Simulation summary

orthorhombic MgSiN2 (Pna21), (100) surface, 5.3 Å film by HSE06@PBE -> ionization potential 5.7 eV
PtPI (P3m1, No. 156), sheet, 1-layer-thick film by PW91 (remark: doubtful) -> ionization potential 4.5 eV
BiSb₃SeTe₅ (Cm, No. 8) by HSE06@PBE -> calculated gap between filled and empty levels 0.038 eV
WSSe (Cm), sheet, 3 layers by r2SCAN+D3(BJ) -> cleavage energy 0.5 J/m2